First-principles data

hybrid DFT (HSE06) run on trigonal Zr2TiSe6 [P-31m] finished: calculated bandgap = 0.71 eV